Computed values

Q: What does r²SCAN give for a substitutional molybdenum impurity at the palladium site (Mo_Pd) in L12 VPd3 (1 in 24) (remark: doubtful)?
A: The substitution energy is 1.32 eV.

Q: What does HISS give for a substitutional strontium impurity at the barium site (Sr_Ba) in Ba4 Li1 O12 Sb3 (Im-3m) (1 in 8)?
A: The computed widest gap near the Fermi level is 4.485 eV and the computed gap between filled and empty levels is 4.485 eV.

Task: estimate the MACE-MPA-0 (machine-learned potential) result for Re2WNi12 (I4/m).
Answer: volume 11.7 Å³/atom

Q: What does revTPSS give for a substitutional silicon impurity at the germanium site (Si_Ge) in Cu2 Ge1 K2 S4 (P2/c) (1 in 4) (remark: doubtful: it includes the strain energy of another functional's geometry)?
A: The substitution energy is -0.99 eV.

Q: What does HSE06 give for a (100) film of H4 Ni1 Rb2 (about 9 Å thick (on the ordered crystal's own axes))?
A: The computed band gap is 2.73 eV.

Q: What does r²SCAN give for a (11-20) film of AuSnAs (about 8 Å thick (on the ordered crystal's own axes), with Li for the outermost Au)?
A: The density of states within about 0.2 eV of the Fermi level is 0.372 states/eV per atom.

Task: estimate the MS1 result for In3B2PAs4 (Imm2) (remark: doubtful: it includes the strain energy of another functional's geometry).
Answer: formation energy 0.12 eV/atom

Task: estimate the GGA-PBEsol result for As1 Ni1 Sc2 (Amm2).
Answer: formation energy -0.95 eV/atom

Task: estimate the HSEsol result for the (010) ordered AlAs0.6Sb0.4 surface (Cm) (4.2 Å film).
Answer: computed band gap 2.31 eV

Task: estimate the r2SCAN+SOC result for a neutral strontium-site vacancy (V_Sr) in Ag2 Au3 Sr1 (P6/mmm) (36-atom cell) (remark: doubtful).
Answer: density of states within about 0.4 eV of the Fermi level 0.325 states/eV per atom

Q: What does HSE06 give for the (110) ordered MoGe0.5Si1.5 surface (P4mm) (9.1 Å film)?
A: The computed band gap is 0.00 eV.

Q: What does GGA-PBEsol give for C2 N2 Nb3 Zr1 (P4/mmm)?
A: The density of states within about 0.4 eV of the Fermi level is 0.387 states/eV per atom.